{"formula": "hexagonal GaYO3", "sg": "P6_3cm, #185", "xc": "r2SCAN", "elastic shear modulus [GPa]": 80.1, "Young modulus [GPa]": 208, "Poisson's ratio": 0.30, "ρ [g/cm^3]": 5.58, "bulk modulus −V(∂P/∂V) [GPa]": 170, "universal anisotropic index": 0.42}
{"formula": "Ba2AuZn3Sn4", "sg": "P-4m2", "xc": "r2SCAN", "unscreened intraband plasma energy [eV]": 4.00, "lowest principal unscreened plasma frequency [eV]": 3.14, "lowest plasmon energy [eV]": 11.18, "solar-weighted absorptance of an optically thick sample [%]": 40, "VLT (10 nm film) [%]": 22, "bandwidth of hyperbolic dispersion [eV]": 0.05}